First-principles data

| Compound | System | Functional | Remark | Result |
|---|---|---|---|---|
| SiO2/Si0.75Ge0.25(110) interface with the Si0.75Ge0.25 strained to Si | Si dangling bond (backed by three Si, a centre of the Pb family) with added NH2 near the interface, located in Si0.75Ge0.25, interface 2 at a distance of 0.8 Å | r2SCAN | one site in one model; the site was built around H, so may be tight; a lower structure may be missing; its depth differs with its charge; not checked against measurements | ΔE of passivation with N2 and H2 molecular references at E_F = E_midgap(Si0.75Ge0.25), negative = exothermic -1.80 eV; passivation energy ΔE_pass with NH3 as precursor and 1/2 H2 as by-product (negative = exothermic), E_F at midgap of Si0.75Ge0.25 -0.81 eV |
| an O vacancy with added NH near the interface of Al2O3 on cation-terminated In0.5Ga0.5As(001) | 0.1 Å into the In0.5Ga0.5As from interface 1, the upper cation-terminated (001) face of In0.5Ga0.5As against Al2O3 | r2SCAN | one site in one model; includes a wider rearrangement of the stack; not checked against measurements | ΔE of passivation with N2 and H2 molecular references at E_F = E_midgap(In0.5Ga0.5As), negative = exothermic -0.80 eV; passivation reaction energy (negative if exothermic) from NH3, releasing H2 (Fermi level at mid-gap of In0.5Ga0.5As) 0.19 eV |